DFT results

With r²SCAN, we obtain for Na2BeB2O5 (#15) (for T = 300 K) a κL ∥ a (within one 100 nm grain) of 3.0 W/mK, a κL ∥ b (within one 100 nm grain) of 2.9 W/mK and an intragrain lattice thermal conductivity along c for a grain size of 100 nm of 2.1 W/mK.